1. Zr2SnS2Se4 (P3m1), +1.2% strain applied along the [11-20] axis: HISS computed band gap 1.22 eV
2. LaGaSe2 (P21), +3% biaxial strain parallel to (001): HSE06 computed band gap 1.11 eV
3. SrInAgSe3 (Cmcm), on the lattice of SrYAgSe3: PBEsol computed band gap 0.00 eV
4. KGaGeS4 (I-4): HSE06 computed band gap 3.97 eV
5. ZnMoS4 (P2/c): r²SCAN computed band gap 0.00 eV
6. RuIn3 (P42/mnm), +1.2% biaxial strain in the (110) plane: LDA computed band gap 0.22 eV
7. TiW2Ru5Al2 (P4/mmm): r2SCAN+SOC computed band gap 0.00 eV
8. Mg3Cd2HgS6 (C2/m): PBEsol computed band gap 1.40 eV
9. AgMn2InTe4 (I-42m), +1.5% biaxial strain parallel to (001): MS0 computed band gap 1.35 eV
10. SrO (P63/mmc): HSE06 computed band gap 4.51 eV [experiment: SrO (Fm-3m): band gap = 5.8 eV]
11. Mg2AgAu4 (I4/mmm): PBEsol computed band gap 0.00 eV
12. Sn2GeSi (R3m): r²SCAN computed band gap 0.00 eV